{"formula": "CuMgBa2", "sg": "R3m, rhombohedral", "xc": "DFT-r2SCAN", "electronic DOS in a window of about ±0.2 eV centered on the Fermi energy [states/eV per atom]": 0.867, "⟨vF⟩ [10⁵ m/s]": 3.692}
{"formula": "Mo4W3Ta", "sg": "Pmmm, orthorhombic", "case": "-1.5% isotropic strain within the (100) plane", "xc": "OFR2", "electronic DOS in a window of about ±0.2 eV centered on the Fermi energy [states/eV per atom]": 0.498}
{"formula": "Ti3NbAl4", "sg": "C2/m", "xc": "HISS", "electronic DOS in a window of about ±0.2 eV centered on the Fermi energy [states/eV per atom]": 0.461}
{"formula": "TiWN", "sg": "P2/m, monoclinic", "xc": "DFT-r2SCAN", "electronic DOS in a window of about ±0.2 eV centered on the Fermi energy [states/eV per atom]": 0.541, "ħω_p (directional average) [eV]": 3.880, "⟨ρλ⟩ (orientational average) [10⁻¹⁶ Ω m²]": 12.73}
{"formula": "3R-TaSe2", "xc": "HSE06+D3(BJ)", "electronic DOS in a window of about ±0.2 eV centered on the Fermi energy [states/eV per atom]": 0.607, "⟨vF⟩ [10⁵ m/s]": 3.550}
{"formula": "CuHg5", "sg": "P4/mmm, tetragonal", "xc": "DFT-r2SCAN", "electronic DOS in a window of about ±0.2 eV centered on the Fermi energy [states/eV per atom]": 0.316}
{"formula": "Al2PtIrMg4", "sg": "P-6m2, hexagonal", "xc": "rev-vdW-DF2", "electronic DOS in a window of about ±0.2 eV centered on the Fermi energy [states/eV per atom]": 0.443}
{"formula": "Al2Sc6CO", "sg": "Fm-3m, cubic", "xc": "DFT-HSE06", "electronic DOS in a window of about ±0.2 eV centered on the Fermi energy [states/eV per atom]": 0.418, "Voigt–Reuss–Hill shear modulus [GPa]": 87.40, "Hill-averaged Young's modulus [GPa]": 206.4, "elastic constant C11 [GPa]": 222.0, "elastic constant C12 [GPa]": 50.64, "elastic constant C44 [GPa]": 88.56}
{"formula": "Ru5Ag2", "sg": "I4/mmm, tetragonal", "xc": "r²SCAN+SOC", "electronic DOS in a window of about ±0.2 eV centered on the Fermi energy [states/eV per atom]": 1.011}
{"formula": "Mo6SiAs", "sg": "Pm-3, cubic", "xc": "LAK", "electronic DOS in a window of about ±0.2 eV centered on the Fermi energy [states/eV per atom]": 0.467}
{"formula": "Ga3Ir2Ti3", "sg": "P-62m, hexagonal", "case": "with the lattice vectors of Ti3Co2Ga3", "xc": "r²SCAN+rVV10", "electronic DOS in a window of about ±0.2 eV centered on the Fermi energy [states/eV per atom]": 0.298}
{"formula": "Hf2CSb", "sg": "R-3m, rhombohedral", "xc": "LAK", "electronic DOS in a window of about ±0.2 eV centered on the Fermi energy [states/eV per atom]": 0.452, "⟨vF⟩ [10⁵ m/s]": 5.741}